Task: estimate the r2SCAN result for orthorhombic ErPdAl in Pnma, #62.
Answer: electronic DOS at the Fermi energy 0.40 per eV per atom

Task: estimate the r2SCAN result for trigonal Sc4Zr2S9 in P-3c1, #165.
Answer: cell volume per atom 21.3 Å³ per atom